First-principles data

Calculations on the [Zn(C7H3NO4)(H2O)4] species in an aqueous medium (octahedral, singlet, ligand bound by 1 carboxyl O and 1 ring N; ligand, in any protonation state: dipicolinate) with B3LYP-D4/C-PCM with no outer waters yield a d(Zn–O_carboxyl) of 2.048 Å, a Zn-N(ring) coordination bond length of 2.183 Å, a min. Zn–water bond length of 2.141 Å and a d_max(Zn–OH2) of 2.188 Å.